- tetragonal AgCrO4 (P4/n): r2SCAN+U bulk modulus B 15 GPa